DFT results

| Compound | Symmetry | System | Functional | Remark | Surface energy [J/m2] |
|---|---|---|---|---|---|
| Sr7Pb3N2 | Pmna, no. 53 | (001) face | DFT-r2SCAN | - | 0.74 |
| Nb3Mo3SnGe | R3 | (2-1-13) surface | DFT-r2SCAN | - | 2.41 |
| Cu2HfGa | P63/mmc, no. 194 | (11-20) face | DFT-r2SCAN | - | 1.93 |
| MgTiIn2 | P4/mmm, no. 123 | (101) face | DFT-PBEsol | - | 1.19 |
| BaMg5As4 | P-3m1, no. 164 | (10-12) face | r2SCAN+rVV10 | - | 0.61 |
| sodium erbium fluoride | I41/amd, no. 141 | (112) face | DFT-r2SCAN | - | 0.47 |
| MgHgGe2P4 | I-4, no. 82 | (116) face | r2SCAN+rVV10 | - | 0.91 |
| rhombohedral ferric sulfate | - | (01-12) face | r2SCAN+U | may be polar | 0.92 |
| luzonite-type InGa3P4 | - | (210) face | DFT-r2SCAN | may be polar | 1.08 |
| SbTeS3 | P21/m, no. 11 | (100) face | r2SCAN+rVV10 | perhaps lowered by a distortion | 0.12 |
| Nb8V | I4/mmm, no. 139 | (105) face | DFT-r2SCAN | - | 2.36 |
| Ta5W2 | I4/mmm, no. 139 | (110) face | DFT-r2SCAN | - | 2.80 |
| NbPd7 | C2/m, no. 12 | (100) face | DFT-r2SCAN | - | 1.64 |
| CaMoN3 | C2/m | (40-1) surface | DFT-r2SCAN | - | 0.97 |
| TiMo3 | Immm, no. 71 | (012) face | DFT-r2SCAN | - | 3.19 |
| Zr6CN3 | R3, no. 146 | (01-15) face | r2SCAN+rVV10 | - | 2.45 |
| KSrBP2O8 | Cc, no. 9 | (110) face | DFT-r2SCAN | may be polar | 0.82 |
| Rb2SiAs2 | Ibam, no. 72 | (100) face | DFT-r2SCAN | - | 0.23 |
| CdBe4Te5 | I-4m2, no. 119 | (116) face | r2SCAN+rVV10 | perhaps lowered by a distortion | 0.58 |
| pyrochlore yttrium dititanate | - | (100) face | DFT-r2SCAN | - | 1.76 |
| Cd2ZnO3 | Imm2, no. 44 | (100) face | DFT-r2SCAN | - | 0.92 |
| Sr2VCl6 | P21/c, no. 14 | (011) face | DFT-r2SCAN | - | 0.31 |
| InGaBi2 | P-4m2, no. 115 | (103) face | r2SCAN+rVV10 | - | 0.41 |
| CaBiO3 | P21/c, no. 14 | (011) face | r2SCAN+rVV10 | - | 0.95 |
| Ag6Cd | R-3, no. 148 | (11-20) face | DFT-r2SCAN | - | 0.92 |
| MgNi4Pt | F-43m, no. 216 | (211) face | DFT-r2SCAN | - | 1.84 |
| Sc2Ti2O7 | C2/c, no. 15 | (221) face | DFT-r2SCAN | - | 0.94 |
| Sc2ZrCo9 | R-3m | (01-15) surface | DFT-r2SCAN | - | 2.24 |
| Sc3Al | P63/mmc, no. 194 | (10-10) face | DFT-r2SCAN | - | 1.42 |
| Ti3ZnO | Cmcm, no. 63 | (130) face | DFT-r2SCAN | - | 1.83 |
| CaNiIn4 | Cmcm, no. 63 | (150) face, no spin | r2SCAN+rVV10 | - | 0.99 |
| InSnSb | P3m1, no. 156 | (01-11) face | r2SCAN+rVV10 | - | 0.48 |